Calculated properties

| Crystal | Space group | Theory | Remark | Formation energy referenced to the C2/m phases of Sn₂Nb₂O₇ and Sn₂Ta₂O₇ [meV atom⁻¹] |
|---|---|---|---|---|
| monoclinic Sn₂TaNbO₇ | Cm, no. 8 | LDA | doubtful: it includes the strain energy of another functional's geometry | 0.954 |